DFT results

Compound  Space group  System  Method  Energy relative to the Pnnm structure [meV/atom]
FeSb₂  Pnnm  relaxed from Pnn2  rVV10  0.00